Calculated properties

formula, case, method, remark, ΔH(298 K) relative to separated reactants [kJ/mol]
entrance-channel complex of the gas-phase MoO2Cl2 + HCOOH → MoO(HCOO)(OH)Cl2 addition, singlet, r²SCAN-D4//ωB97X-D3(BJ), not checked against measurements, -49.3
reactant complex of the gas-phase reaction Mo(cyclo[CH2CHCHCHCHCHCH])(CO)2 + Si(CH3)(OSiH3)3 → Mo(cyclo[CH2CHCHCHCHCHCH])(Si(OSiH3)3)(CH3)(CO)2, singlet; second reactant: a molecular model of a methyl; surface modeled: a low-k organosilicate, r²SCAN-D4//ωB97X-D3(BJ), not checked against measurements, -122.5
an intermediate of the gas-phase ligand exchange TaH3Cp2 + AlCl3 → TaH3CpCl + AlCpCl2, "singlet, with both the old and the new bonds", PBE0-D3(BJ)//ωB97X-D3(BJ), not checked against measurements, 51.0
pre-reaction complex of the gas-phase insertion AlH(CH3)2 + SiHCl → AlH(SiHClCH3)(CH3), singlet, r²SCAN-D4//ωB97X-D3(BJ), not checked against measurements, -176.7